Crystal, Symmetry, Case, measured, Theory, Remark, Result
Na₃HS₂O₈, "P2₁/c, no. 14", -, -, GGA-PBEsol, -, theoretical widest gap near the Fermi level 5.337 eV; theoretical gap between filled and empty levels 5.337 eV
CoNiSi₄, "Pmmn, no. 59", "(100) slab, 7.5 Å thick layer", -, LDA, -, density of states within about 0.2 eV of the Fermi level 0.449 states/eV per atom
La₂Cu₃Ga₆, "P31m, no. 157", "neutral gallium-site vacancy (VGa) (3-fold site), supercell of 33 atoms", -, HSE, -, density of states within about 0.4 eV of the Fermi level 0.431 states/eV per atom
Pd₃PtCd₂, "P4/mmm, no. 123", -, -, HSEsol, -, volume 15.7 Å³/atom
Cs₂SnHg₂Te₄, "P1̄, no. 2", "neutral cesium-site vacancy (VCs), 36-atom supercell, referenced to the pure elements", -, HSE, doubtful: it includes the strain energy of another functional's geometry, defect formation energy 2.55 eV
β-Nb2C, P-31m, "(11-20) surface, 8.1 Å film", -, HISS, -, work function 3.23 eV
Nb₄Mo₃Cr, "P4/mmm, no. 123", "(110) slab, 4.5 Å thick layer", -, HSE, doubtful, work function 4.43 eV
FrAsH, "C2/m, no. 12", "(010) slab, 8.6 Å thick layer", -, HSEsol, -, theoretical smallest direct gap 0.253 eV
MgHfNiCu, "F4̄3m, no. 216", "manganese on the copper site (MnCu), 1 out of 8", -, GGA-PBEsol, -, density of states within about 0.4 eV of the Fermi level 0.667 states/eV per atom
MnFe₂Pt, "I4/mmm, no. 139", "(100) slab, 7.2 Å thick layer", -, MS1, not the ground state; doubtful: it includes the strain energy of another functional's geometry, surface energy 2.05 J/m2
PdGeBi, "C2/m, no. 12", -, -, GGA-PBEsol, -, elastic Debye temperature 186.1 K
LuSi₂NbO₈, "I4̄, no. 82", "neutral silicon-site vacancy (VSi) (site 1 of 2), supercell of 60 atoms", -, GGA-PBEsol, -, net spin moment of the cell 4 μB; largest spin moment on one atom 0.582 μB
LaPtSn, "P31m, no. 157", "aluminum on the tin site (AlSn), 1 out of 9", -, r²SCAN, -, density of states within about 0.4 eV of the Fermi level 0.303 states/eV per atom
Co₅Te₆, -, "slab model of the (101̄1) surface, with a thickness of about 11 Å", -, HSE, -, work function 4.74 eV
URu2Si2, C2/m, -, "URu2Si2 (I4/mmm): ordered moment = 0.03 μB (for U, approximate saturation moment)", LDA, -, density of states within about 0.4 eV of the Fermi level 1.437 states/eV per atom; largest spin moment on one atom 1.400 μB
Hf₅ZrRu₆, "Cmmm, no. 65", "(010) slab, 20.5 Å thick layer", -, HSE, doubtful: it includes the strain energy of another functional's geometry, surface energy 2.63 J/m2